Simulation summary

Task: estimate the GGA-PBE result for LuOHF2 (Pnma).
Answer: volume per atom 10.8 Å³/atom

Task: estimate the r²SCAN result for Pd6GdK (P4/mmm).
Answer: volume per atom 17.8 Å³/atom